{"compound": "Zn2SiO4", "space_group": "I-42d", "system": "(110) surface, 7.5 Å film", "method": "GGA-PBEsol", "surface formation energy [J/m^2]": 1.01}
{"compound": "InGaS3", "space_group": "R3c", "method": "GGA-PBE", "cell length a [Å]": 6.442, "c-axis length [Å]": 17.30}
{"compound": "Mg₅S₄Te", "space_group": "R3̄m", "system": "neutral Cu interstitial, 30-atom cell", "method": "GGA-PBE", "density of states within about 0.4 eV of the Fermi energy [states/eV per atom]": 0.089}
{"compound": "Sn₆Ge₃PbSi₂", "space_group": "C2", "method": "PET-OMat-S (machine-learned potential)", "formation energy per atom [eV atom⁻¹]": 0.12}